Calculated properties

Crystal  Space group  Method  Calculated band gap [eV]
TiRuC  Pmn21  HSE  0.0